Simulation summary

crystal, case, method, remark, "core-level Si 2p3/2 binding energy (from the vacuum level of the adsorbate-free surface, calibrated to one measured line) [eV]", core-level Si 2p3/2 binding-energy shift (relative to the substrate's own line) [eV]
H-terminated Si(100)-(2×1) (one H per dimer atom), "surface Si atom (bonded to 3 Si, and to Si of the adsorbate; level with the adsorbate-free surface's top heavy atom) beside the adsorbed product of the step Si-H* + Si(OEt)4 → Si-Si(OEt)3* + EtOH, 0.85 nm⁻² coverage", HSE06 ΔSCF on r²SCAN+rVV10 geometries, "its lab check passed, but had no case like this; the product may have lower forms", 103.95, 0.03
α-cristobalite SiO2(101) with 4.9 single silanols per nm², "surface Si atom (bonded to 3 O, and to F of the adsorbate; 1.8 Å below the adsorbate-free surface's top heavy atom) beside reacted XeF2 (split into FHOXe (with OH from the slab, with no bond to the surface) and F (on Si)), coverage 0.61 per nm²", HSE06 ΔSCF on r²SCAN+rVV10 geometries, "its lab check passed, but had no case like this; other products may be lower", 109.15, 0.46